Simulation summary

The reaction Ge2H6(g) → GeH3* + GeH3* (dissociative adsorption; the two halves go to facing atoms of two dimer rows) at whichever two nearby dimer atoms give the lowest path (bare Si and bare Si) on clean Si(001)-(2×1) (cell cross-section 2.36 nm² parallel to the surface) was studied in transition-state theory on HSE06-D3(BJ)//r²SCAN+rVV10 (remark: r2SCAN+rVV10 missed its lab check on barriers; a state with two lone dangling bonds may have a lower, spin-polarized form), where its log10 of the rate constant of crossing the barrier in s⁻¹ (from the adsorbed state, 800 °C) equals 9.9 and its log10 of the rate constant of crossing the barrier in s⁻¹ (from the adsorbed state, 1000 °C) equals 10.3.
An O atom (bonded to 2 In and 1 Ga; to 3 In and 1 Ga without the defect; 2.51 Å from the defect) at an O vacancy holding two H (charge +2; as one H on metal and a hydroxyl; the missing O was bonded to 2 In and 1 Ga; nearest metals Ga at 1.7 Å, In at 2.0 Å, In at 2.3 Å, In at 3.6 Å and Zn at 4.6 Å) in InGaZnO₄ (amorphous, low density, 4.75 g/cm³) was studied in LAK on r²SCAN geometries (remark: such values missed their lab check; a learned potential made the glass), where its quadrupole coupling C_Q of ¹⁷O equals 5.09 MHz.
Within DD-RSH-CAM, Co on Ti's site in cubic SrTiO3 (Pm-3m) (remark: the carriers may be the host's own; a charge may not be stable; a further charge may be stable; this method missed its lab check) is found to have a highest stable charge of 3 e.
Within r²SCAN + Boltzmann transport with a constant mean free path, tetragonal Ca2 Li2 O10 Ta3 (I4/mmm) (r2SCAN-optimized geometry) (remark: this method missed its lab check; so anisotropic that a polycrystal's value can lie far from the mean; numerically unsure, as it hardly conducts in one direction) is found to have an ordinary weak-field Hall coefficient at 295 K (negative if electron-like) (field along a) of -34.8 ×10⁻¹⁰ m³/C, an ordinary weak-field Hall coefficient at 295 K (negative if electron-like) (field along c) of -13.2 ×10⁻¹⁰ m³/C and an ordinary weak-field Hall coefficient at 295 K (negative if electron-like) (averaged over directions) of -27.6 ×10⁻¹⁰ m³/C.
The reaction F* + HfCl4 → Cl* + HfFCl3 on fluorine-terminated TiN(111) with fluorine on every site that the next nitrogen layer would occupy (cell footprint 0.93 nm²) was studied in RPBE//r²SCAN+rVV10 (remark: r2SCAN+rVV10 missed its lab check on barriers), where its activation barrier (from the adsorbed state) equals 1.50 eV and its transition-state energy (relative to the separated reactants) equals 1.76 eV.
Within PBEsol + defect scattering theory, interstitial O in Zr3Al (Pm-3m) (remark: not checked against measurements) is found to have a residual resistivity in the dilute limit of 23.9 μΩ cm per at.%.
The reaction H(g) + Cl* → HCl(g) (abstraction by a radical) at a surface Si atom on Cl-covered Si₀.₅Ge₀.₅(001)-(2×1) under −2.0% epitaxial strain, commensurate with Si (cell cross-section 2.36 nm² parallel to the surface) was studied in HSE06-D3(BJ)//r²SCAN+rVV10 with a ωB97M-V cluster correction (remark: not checked against measurements; one random arrangement of the alloy), where its adsorption energy before reaction (negative if bound) equals 0.03 eV, its reaction energy (from the separated reactants to the separated products) equals -0.27 eV, its reaction energy (from the separated reactants to the adsorbed products, before desorption) equals -0.56 eV and its desorption energy of the gaseous product equals 0.29 eV.
Within r²SCAN, tin substituting for indium together with added hydrogen near the amorphous Al₂O₃/amorphous In₃GaZn₂O₈ interface (z = 2.4 Å into amorphous In₃GaZn₂O₈, with z = 0 at interface 1) (remark: one site in one model; this method missed its lab check) is found to have a O-H bond length (charge state +2) of 0.972 Å, a harmonic O-H stretch wavenumber (charge state +2) of 3648 cm-1, an anharmonic O-H stretch wavenumber (charge state +2) of 3462 cm-1, a harmonic O-D stretch wavenumber (charge state +2) of 2656 cm-1 and an anharmonic O-D stretch wavenumber (charge state +2) of 2557 cm-1.
The Ge–N complex (Ge_Si–N_O) in quartz (SiO₂) (P3₂21) (charge 0, spin 1/2, about C1 symmetry, nucleus: N with 1 Si at 1.71 Å and 1 Ge at 1.80 Å, part of the defect and with the most spin) was studied in DD-PBE0 on HSE06 geometries, where its isotropic ¹⁴N hyperfine coupling a equals 28.9 MHz, its axial ¹⁴N hyperfine coupling b (A∥ = a + 2b) equals 41.2 MHz, its quadrupole coupling eQVzz/h of ¹⁴N equals 5.27 MHz and its net spin on the atom (in its Voronoi cell) equals 0.921 electrons.
the wet-etch step in which aqueous HF₂⁻ breaks the Ge-O bond of the GeO₂ cluster model GeCl₃-OGeH₃ (3 additional explicit water molecules, 1 M etchant, associative mechanism) was studied in ωB97M-V/SMD//B3LYP-D4 (remark: this method missed its lab check; rough, as its top isn't a saddle), where its Gibbs energy barrier at 25 °C (largest rise from the reactants or any minimum reached first) equals 39.1 kJ/mol, its log10 of the Eyring rate per bond in s⁻¹ (25 °C, 1 mol/L of etchant) equals 5.9 and its log10 of the second-order Eyring rate constant per bond in L mol⁻¹ s⁻¹ (25 °C, dilute limit) equals 5.9.
the gas-phase reaction GaCl3(C2H4) → GaCl3 + C2H4 was studied in a collision-limit estimate on ωB97M(2)//PBE0-D3(BJ) (remark: not checked against measurements), where its log10 of an upper bound on the high-pressure rate constant in s⁻¹ (200 °C) equals 12.0 and its log10 of an upper bound on the high-pressure rate constant in s⁻¹ (300 °C) equals 12.8.
carbon incorporated interstitially at the asymmetric Σ75 (3 4̄ 0)/(2 1̄1 10) interface between CsCl-type NiAl grains misoriented by 52.2° (MLIP stability rank 1/108 (rank 1 most stable), solute coverage 0.81 atoms/nm²) was studied in r²SCAN + Landauer transport (remark: this method missed its lab check on pure metals' clean boundaries; may depend on the cell's size; may not be converged), where its specific resistance added to the clean boundary's equals 0.052 fΩ m², its specific resistance equals 0.775 fΩ m², its mean electron reflection probability (incident from the (3 -4 0) grain) equals 44.1 %, its mean electron reflection probability (incident from the (2 -11 10) grain) equals 44.6 % and its Landauer conductance per area equals 0.5730 ×10¹⁵ S/m².
Re solute substituting for Al at the edge dislocation with Burgers vector 1/2⟨110⟩ in cubic Al (Fm3̄m) (Burgers vector b = 1/2⟨110⟩, ξ = ⟨112⟩, glide on (111), linear defect density of 1 per 9.8 Å) was studied in RPBE on PBEsol geometries (remark: the same calculation in r2SCAN missed its lab check), where its binding energy to the dislocation (positive if they attract) equals 0.07 eV.
Within LAK on r²SCAN geometries, an O atom (bonded to 3 In; 3.76 Å from the defect) at interstitial H (charge -1; as H on metal; nearest metals Zn at 1.7 Å, Ga at 1.7 Å, Zn at 2.3 Å, Zn at 2.7 Å and Ga at 3.1 Å) in amorphous In-Ga-Zn oxide (In:Ga:Zn = 4:1:1) (remark: such values missed their lab check; a learned potential made the glass; usually not the lowest form at this charge) is found to have a quadrupole coupling C_Q of ¹⁷O of 3.78 MHz.
The reaction Ru(tmm)(CO)3 → Ru(CO)3* + tmm* (Ru(tmm)(CO)3 = tricarbonyl(trimethylenemethane)ruthenium) on disordered RuO2 layer on Ru(0001), with 3.8 OH per nm² (a model of ruthenium's native oxide) (1.57 nm² cell) was studied in rev-vdW-DF2//r²SCAN+rVV10 (remark: r2SCAN+rVV10 missed its lab check on barriers; its electronic state is in doubt; one patch of a glass that a learned potential made), where its transition-state energy (relative to the separated reactants) equals 1.17 eV.
the gas-phase ligand exchange NbI5 + SiH3N(CH3)2 → Nb(N(CH3)2)I4 + SiH3I was studied in PW6B95-D3(BJ)//ωB97X-D3(BJ) (remark: not checked against measurements), where its activation enthalpy at 298 K (from separated reactants, singlet path) equals 30.4 kJ/mol.
The Al–Si complex (Al_Y–Si_Y) in C-type Y₂O₃ (charge -1, C1 symmetry, local vibrational mode: the 5th highest of 5 found about its light atoms, mostly of atoms other than the defect's Si and Al) was studied in r²SCAN (remark: the structure may be metastable in r2SCAN; may lie within the host's longitudinal optical band), where its share of the mode's kinetic energy (on a nearby O, the highest in share of 4 such) equals 0.15, its share of the mode's kinetic energy (on an O 1.84 Å from the defect's Al) equals 0.13, its share of the mode's kinetic energy (on a nearby O, the 2nd highest in share of 4 such) equals 0.12, its share of the mode's kinetic energy (on the defect's Al) equals 0.07, its share of the mode's kinetic energy (on a nearby O, the 3rd highest in share of 4 such) equals 0.06 and its share of the mode's kinetic energy (on an O 1.82 Å from the defect's Al) equals 0.05.
Mo(C6H6)2 adsorbed on a full inhibitor layer of acetic acid (bound by AcOH + NH2* → C2H3O2* + NH3; 4.3 per nm²), less one molecule per cell, on amorphous Si₃N₄ with surface densities of 4.3 NH₂ and 4.3 NH per nm² (cell footprint 1.16 nm²) was studied in ωB97M-V//r²SCAN+rVV10 (remark: not checked against measurements; a structure isn't fully relaxed; one patch of a glass that a learned potential made; the slab has a lower form), where its molecular adsorption energy (negative if bound) equals -0.95 eV.
Within RPBE on rescaled r²SCAN geometries, an interstitial B atom (Bᵢ) in tetragonal Si2 W1 (I4/mmm) (lowest-energy site, B coordinated by 4 Si and 4 W, B from B₂H₆ with H₂ as by-product) (remark: not checked against measurements) is found to have a solution energy (without zero-point energy) of 2.86 eV and a solution energy (with zero-point energy from r2SCAN) of 2.54 eV.
Within PBEsol on rescaled r²SCAN geometries, vacancy-trapped bromine in cubic Rh (Fm3̄m) (remark: not checked against measurements; the small cell strains the interstitial, raising its energy) is found to have a log10 of the vacancies per host atom needed to trap half of the Br (100 °C) of -89.3, a log10 of the vacancies per host atom needed to trap half of the Br (400 °C) of -50.3 and a log10 of the vacancies per host atom needed to trap half of the Br (800 °C) of -32.2.
OH adsorbed on bare GaN(10-10) (coverage 1.01 per nm², intact) was studied in RPBE-D3//r²SCAN+rVV10 (remark: not checked against measurements), where its adsorption energy (negative if bound) equals -2.64 eV.
A C atom (in C2H5S, which has no bond to the surface; bonded to 2 H, C and S) of the adsorbed product of the step OH* + EtSH → SEt* + H2O on hydroxylated MgO(111) substrate with 13.1 × 10¹⁴ bridging OH groups/cm² (adsorbate coverage of 1.09 per nm²) was studied in HSE06 ΔSCF on r²SCAN+rVV10 geometries (remark: its lab check passed, but had no case like this; the product may have lower forms), where its core-level C 1s binding energy (from the vacuum level of the adsorbate-free surface, calibrated to one measured line) equals 288.24 eV.
Within r²SCAN, hydrogen interstitial (H_i) in amorphous In-Ga oxide with In:Ga = 2:1 (E_F at CBM, ½H₂ as reference state, 180-atom structure no. 4) (remark: a learned potential made the glass; not checked against measurements; the trap may ionise in a larger cell; includes a lasting rearrangement of the glass) is found to have a formation energy at the most stable site (charge -1, as a hydroxyl beside two trapped electrons) of 0.51 eV.
Within ωB97M-V//ωB97X-D3(BJ), gaseous Mo(NtBu)2H (name: bis(tert-butylimido)hydridomolybdenum) (remark: not checked against measurements; spin-contaminated; lacks the spin-orbit correction) is found to have a vertical electron affinity of 0.89 eV.
an isolated pair of neutral Mn and Hf atoms (lowest electronic state found, the interaction energy over the bare nuclei's repulsion) was studied in scalar-relativistic r²SCAN (remark: not checked against measurements; lacks spin-orbit coupling, which matters here), where its screening function (1.6 Å apart) equals 0.000152, its screening function (1.8 Å apart) equals -3.22e-05 and its screening function (2 Å apart) equals -8.72e-05.
An O atom (bonded to 2 Ga and 2 Zn at 1.81 to 2.44 Å) in non-crystalline In–Ga–Zn oxide with [In]:[Ga]:[Zn] = 1:1:2 (melt-quench model no. 2, without defects) was studied in HSE06 on r²SCAN geometries (remark: such values missed their lab check; a learned potential made the glass), where its quadrupole coupling C_Q of ¹⁷O equals -3.01 MHz.
Within r²SCAN, AlN (wurtzite), Sc content 50% of cation sites ((0001) film, biaxial strain ε = 0%, one quasi-random cation arrangement in an Al₂₄Sc₂₄N₄₈ cell) (remark: not checked against measurements) is found to have a longitudinal sound speed along c at open circuit of 7.91 km/s.
the aqueous conversion of [Zn(HO2)(H2O)5]⁺ (octahedral, singlet, ligand bound by 1 O, protonated at O) to [Zn(H2O2)(OH)(H2O)4]⁺ (octahedral, singlet, ligand bound by 1 OH, protonated at O and coordinated O) (balanced by liquid water; ligand, in any protonation state: peroxide) was studied in ωB97M-V/SMD//B3LYP-D4 with no outer waters (remark: not checked against measurements), where its standard Gibbs energy change at 25 °C equals 2.7 kJ/mol.
A free-standing 1.32 nm diameter [110] nanowire of Ag (Fm-3m) (23 atoms per repeat) was studied in r²SCAN, where its share of the bulk's bonds lost in the ideal cut (bonds of up to 3.48 Å) equals 20 % and its share of undercoordinated atoms in the ideal cut equals 61 %.
an O vacancy near the interface of SiO2 on Si(001) (model 2) (2.5 Å into the amorphous SiO2 from interface 1, at a site bonded to 2 Si) was studied in HSE (remark: one site in one model), where its net spin moment (charge state +1) equals 1 μB, its shortest distance across the vacancy, Si-Si (charge state +1) equals 4.69 Å and its largest Hirshfeld spin of one atom, on Si (charge state +1) equals 0.67 μB.
Al substituting for B at the (111) coherent twin boundary in cubic As1 B1 (F4̄3m) (rotational twin, 0 charge state, energy at its bulk site set to zero) was studied in r²SCAN (VASP) (remark: not checked against measurements), where its site energy (1.1 Å from the fault's middle towards the anion face, in hexagonal stacking) equals -0.079 eV, its site energy (1.7 Å from the fault's middle towards the cation face, in cubic stacking) equals -0.079 eV, its site energy (3.8 Å from the fault's middle towards the anion face, in cubic stacking) equals 0.012 eV, its site energy (4.5 Å from the fault's middle towards the cation face, in cubic stacking) equals 0.005 eV and its site energy (6.6 Å from the fault's middle towards the anion face, in cubic stacking) equals 0.000 eV.
Within ωB97M-V//ωB97X-D3(BJ), the gas-phase dissociative ionization e⁻ + RhS2 → RhS⁺ + S + 2 e⁻ (remark: not checked against measurements; unsure, as CCSD(T) disagrees; a ground state's spin is unsure; a species has a lower, rearranged form) is found to have a thermochemical threshold energy at 0 K of 11.15 eV.